Calculated properties

amorphous Sn80In14Si6 oxide
functional: r²SCAN+rVV10
remark: a learned potential made the glass
density: 6.30 g/cm³

amorphous Hf-Zr-Ta-Si-O (cation ratio Hf:Zr:Ta:Si = 57:23:15:5)
functional: r²SCAN+rVV10
remark: a learned potential made the glass
density: 8.097 g/cm³
Young's modulus: 135.911 GPa
mean coordination of the cations: 6.286
mean bond length: 2.084 Å
formation energy: -3.559 eV/atom

(TiO2)0.413(HfO2)0.328(ZrO2)0.201(Nb2O5)0.058 glass
functional: r²SCAN+rVV10
remark: a learned potential made the glass
density: 6.09 g/cm³

amorphous In60Zn40 oxide
functional: r²SCAN+rVV10
remark: a learned potential made the glass
density: 6.43 g/cm³

Ge18As32S50 glass (at.%)
functional: r²SCAN+rVV10
remark: a learned potential made the glass
density: 3.32 g/cm³

(SiO2)0.802(B2O3)0.168(Li2O)0.03 glass
functional: r²SCAN+rVV10
remark: a learned potential made the glass
density: 2.159 g/cm³
Young's modulus: 54.867 GPa
mean coordination of the cations: 3.719
mean bond length: 1.586 Å
formation energy: -2.842 eV/atom

amorphous As16Se84
functional: r²SCAN+rVV10
remark: a learned potential made the glass
density: 4.29 g/cm³

(SiO2)0.49(SrO)0.26(MgO)0.25 glass
functional: a learned potential
density: 3.155 g/cm³
number density: 71.181 atoms/nm³
mean coordination of the cations: 4.965

(Al2O3)0.405(HfO2)0.413(Y2O3)0.183 glass
functional: r²SCAN+rVV10
remark: a learned potential made the glass
density: 5.51 g/cm³

Se55.56Ge22.22Sb22.22 glass
functional: r²SCAN+rVV10
remark: a learned potential made the glass
density: 4.92 g/cm³

amorphous Ti90Bi10 oxide
functional: r²SCAN+rVV10
remark: a learned potential made the glass
density: 4.56 g/cm³

amorphous Ge44Te45Se11
functional: r²SCAN+rVV10
remark: a learned potential made the glass
density: 5.31 g/cm³

amorphous Ti83Al17 oxide
functional: r²SCAN+rVV10
remark: a learned potential made the glass
density: 3.83 g/cm³

amorphous Y43Si37Mg20 oxide
functional: a learned potential
density: 3.893 g/cm³
number density: 76.867 atoms/nm³
mean coordination of the cations: 5.368

(SnO2)0.81(Al2O3)0.107(In2O3)0.083 glass
functional: r²SCAN+rVV10
remark: a learned potential made the glass
density: 6.19 g/cm³

Zr67Co27Ni6 glass (at.%)
functional: r2SCAN
remark: a learned potential made the glass
density: 7.132 g/cm³
mean coordination: 12.37
mean bond length: 2.999 Å
formation energy: -0.083 eV/atom